Calculated properties

A Cl atom (bonded to Ru of the surface; one of 3 alike) of reacted SnCl4 (split into Cl3Sn (on O and Ru) and Cl (on Ru)) on (0001) face of ruthenium with 25% of its hcp hollows filled by oxygen in a 2×2 superstructure (adsorption density 0.99 nm⁻²) was studied in r²SCAN+rVV10 (remark: other products may be lower), where its bond length Cl-Ru (to the surface) equals 2.46 Å and its height above the adsorbate-free surface's top heavy atom equals 1.3 Å.